PBEsol run on Co2Ni2Al3 [R-3m] finished: volume = 12 Å³ per atom
PBEsol run on ordered KCl0.6Br0.4 [R-3m], +3.6% shear strain between [0001] and [11-20] finished: mean distance to the nearest neighbour = 3.118 Å, shortest distance from Br to its first shell of neighbours = 3.202 Å, longest distance from Br to its first shell of neighbours = 3.294 Å
r2SCAN+rVV10 run on scandium aluminate [I4/mcm] finished: calculated smallest direct gap = 3.186 eV
PBE run on TiWRu2 [P4/mmm] finished: volume = 15 Å³ per atom
LDA run on GeCr2SiTe6 [R3] finished: calculated band gap = 0.2 eV
PBEsol run on IrRhCo2 [Cm], -1% uniaxial strain along [010] finished: density of states within about 0.2 eV of the Fermi level = 1.442 states/eV per atom, mean Fermi velocity = 3.072 10⁵ m/s, spin polarisation near the Fermi level = -1.62 %, largest spin moment on one atom = 1.142 μB, energy relative to the unstrained cell = 1.723 meV/atom, uniaxial stress, positive in tension = -4.417 GPa
PBE+D3(BJ) run on copper gallium oxide [P4mm] finished: density of states within about 0.2 eV of the Fermi level = 0.353 states/eV per atom, mean Fermi velocity = 5.218 10⁵ m/s
GLLB-SC run on SiO2 [P3121] finished: calculated band gap = 10.0 eV [experiment: band gap 8.9 eV (hexagonal, direct)]